Calculated properties

We ran PET-OMat-S (machine-learned potential) on In2Ga4P3As3 (space group Cm) and found that its heat of formation is -0.3 eV/atom.
When KTlTiF6 (space group P3m1) is calculated with PET-MAD-S 1.6 (machine-learned potential), the heat of formation is -3.3 eV/atom.
We ran PBE on Hg3Zn2Te5 (space group Imm2) and found that its heat of formation is -0.3 eV/atom.
When Y2Sc3N5 (space group C2/m) is calculated with LDA (remark: doubtful: it includes the strain energy of another functional's geometry), the heat of formation is -2.4 eV/atom.
When Ca3As2O8 (space group R-3m) is calculated with PBE+D3(BJ), the heat of formation is -2.3 eV/atom. In the lab, Ca3As2O8 (R3c) shows a formation enthalpy of -3298.7 kJ/mol (single crystal, 298 K).
When SrCu2O3 (space group Pmmn) is calculated with SevenNet-l3i5 (machine-learned potential), the heat of formation is -1.3 eV/atom.
We ran SevenNet-l3i5 (machine-learned potential) on CaCdS2O8 (space group Amm2) and found that its heat of formation is -1.8 eV/atom.
When Ga2AlAsSb2 (space group Imm2) is calculated with MACE-MPA-0 (machine-learned potential), the heat of formation is -0.2 eV/atom.
We ran revPBE on jadeite (NaAlSi2O6) (space group C2/c) (remark: doubtful: it includes the strain energy of another functional's geometry) and found that its heat of formation is -2.6 eV/atom. As measured, it has a formation enthalpy of -3030.9 kJ/mol (jadeite, 298 K).
We ran MACE-MPA-0+D3(BJ) (machine-learned potential) on a 2D sheet of Al3In2GaSe6 and found that its heat of formation is -0.6 eV/atom.
When CsTlF3 (space group Fm-3m) is calculated with PBEsol+D3(BJ), the heat of formation is -2.4 eV/atom.
We ran r2SCAN on Y2Al4InGaN8 (space group C2/m) (remark: doubtful: it includes the strain energy of another functional's geometry) and found that its heat of formation is -1.1 eV/atom.